Computed values

Bi4Zn2Sr2CaBa in Cm by evGW0@r2SCAN → theoretical band gap 0.24 eV
AlZn2La3 in P4/mmm, (110) facet, slab thickness = 5.2 Å by optB88-vdW → theoretical band gap 0.00 eV
BaBePH in P3m1, (11-20) surface, 17.9 Å film by HSE → surface energy 0.54 J/m2
MnSrBa2S6 in Fm-3m by vdW-DF → density of states within about 0.4 eV of the Fermi level 0.764 states/eV per atom, spin polarisation near the Fermi level 2.47 %, largest spin moment on one atom 2.750 μB